formula & symmetry & system & theory & result \\
\hline
Ti4Si3Ge & P2/m & neutral Ti vacancy (site 2 of 5), 32-atom cell & PBE & density of states within about 0.4 eV of the Fermi energy 0.665 states/eV per atom \\
Lu₂SeS & P4/mmm & - & r²SCAN & density of states within about 0.4 eV of the Fermi energy 0.400 states/eV per atom; energy of mixing ΔE_mix (reference states: LuS and LuSe, both in space group Fm-3m) 28.20 meV/atom \\